Simulation summary

Compound	Space group	Case	Functional	Remark	Result
monoclinic CsNi2P6O18	C2/m	-	PBE+U	-	largest single-site spin moment (m_max) 1.740 Bohr magnetons
AgCu5Sn2	Pm	+1% biaxial strain in the (100) plane	GGA-PBEsol	-	average volume per atom 14.7 Å^3/atom
hexagonal Co6TiSiGe5	P6mm	[0001] axis strained uniaxially by +0.75%	GGA-PBEsol	-	cell parameter a 4.914 Å; lattice parameter c 7.673 Å; crystallographic density Dx 8.203 g/cm3; ⟨dNN⟩ 2.418 Å; smallest first-neighbour distance of silicon 2.530 Å; largest Si–ligand distance in the first coordination shell 2.546 Å
trigonal Sn3STe2	P-3m1	-	WC	-	lowest zone-center optical phonon frequency (negative if imaginary) 34.25 cm-1
hexagonal PbZnTe2	P-6m2	P = 2 GPa	PBE+D3(BJ)	-	cell parameter a 4.233 Å; lattice parameter c 16.98 Å; crystallographic density Dx 6.650 g/cm3; ⟨dNN⟩ 2.775 Å; smallest first-neighbour distance of zinc 2.561 Å; largest Zn–ligand distance in the first coordination shell 2.561 Å
Fe3Al	Fm-3m	at 5 GPa	WC	-	average volume per atom 11.2 Å^3/atom
hexagonal LuMn6Sn4Ge2	P6/mmm	-	SCAN	doubtful: it includes the strain energy of another functional's geometry	enthalpy of formation -0.24 eV/atom
cubic iridium monosilicide (IrSi)	P213	-	GGA-PBE	-	Hill shear modulus 85.18 GPa; aggregate Young's modulus Y (VRH) 229.3 GPa; elastic stiffness constant C11 356.5 GPa; elastic stiffness constant C12 194.6 GPa; elastic stiffness constant C44 88.11 GPa; Hill-averaged Poisson ratio 0.346
tetragonal NbZrO4	P-4m2	-	WC	-	DOS near EF (about ±0.2 eV) 0.626 states/eV per atom
monoclinic Cs5RbBr6	P2/m	ε = -2.4% along [100], all other strain components zero	GGA-PBE	doubtful	harmonic mean of the directional hole effective masses 1.347 m_e
Zn3Al2S6	R3	-	GGA-PBEsol	-	harmonic mean of the directional hole effective masses 1.106 m_e
hexagonal Mn6GaSn	P-6m2	-	GGA-PBEsol	-	enthalpy of formation 0.09 eV/atom
rhombohedral ordered Mg0.5Zn0.5HfO3	R3	at the lattice parameters of MgZnGe2O6	SevenNet-l3i5 (machine-learned potential)	-	elastic stiffness constant C44 59.95 GPa; Hill-averaged Poisson ratio 0.408; aggregate compressional wave velocity VP 6.103 km s⁻¹; transverse acoustic velocity vT in polycrystalline form 2.408 km s⁻¹; elastic-constant Debye temperature TD 374.2 K
HfSnS4	Cmmm	-2% biaxial strain in the (001) plane	GGA-PBE	-	largest Hf–ligand distance in the first coordination shell 2.533 Å; (001) out-of-plane strain 1.707 %
trigonal InGaAlP3	P3m1	-	revTPSS	-	harmonic mean of the directional hole effective masses 0.265 m_e
InGa3AlSb5	Imm2	+1.2% biaxial strain in the (001) plane	GGA-PBE	-	average volume per atom 31.7 Å^3/atom